Computed values

When TiVCr4 (F-43m) (on the lattice of TiTaCr4) is calculated with r²SCAN, the mean distance to the nearest neighbour is 2.562 Å and the mean distance from the V site to its 16 nearest neighbours is 2.874 Å.
When TaRu₂In (Fm-3m, #225) (on the lattice of TaRu2Al) is calculated with r²SCAN, the mean distance to the nearest neighbour is 2.664 Å and the mean distance from the In site to its 8 nearest neighbours is 2.664 Å.
When LaMnAsO₆ (P312, #149) (on the lattice of LaMnSbO6) is calculated with HSE06, the mean distance to the nearest neighbour is 1.940 Å and the mean distance from the As site to its 6 nearest neighbours is 1.860 Å.
When SnVS₃Se (P3m1, #156) (on the lattice of SnTaS3Se) is calculated with r²SCAN+rVV10, the mean distance to the nearest neighbour is 2.509 Å and the mean distance from the V site to its 6 nearest neighbours is 2.435 Å.
We ran r²SCAN+rVV10 on W₃SnSe₄Te₄ (Pmm2, #25) (on the lattice of W3VSe4Te4) and found that its mean distance to the nearest neighbour is 2.632 Å and its mean distance from the Sn site to its 6 nearest neighbours is 2.872 Å.
We ran r²SCAN on BaSrLa₄Cd₂O₁₀ (I422, #97) (on the lattice of BaSrLa4Zn2O10) and found that its mean distance to the nearest neighbour is 2.249 Å and its mean distance from the Cd site to its 4 nearest neighbours is 2.083 Å.
We ran r²SCAN+D3(BJ) on WHfS4 (P-6m2) (on the lattice of WMoS4) and found that its mean distance to the nearest neighbour is 2.432 Å and its mean distance from the Hf site to its 6 nearest neighbours is 2.463 Å.
We ran r²SCAN+rVV10 on SnTe (Pnma, #62) (-3% biaxial strain in the (100) plane, other dimensions held) and found that its mean distance to the nearest neighbour is 2.951 Å, its shortest distance from Te to its first shell of neighbours is 2.951 Å and its longest distance from Te to its first shell of neighbours is 2.971 Å.